Calculated properties

HSE06 predicts that NbRhCuIn (F-43m) (remark: doubtful: it includes the strain energy of another functional's geometry) has an E_f of -0.36 eV per atom.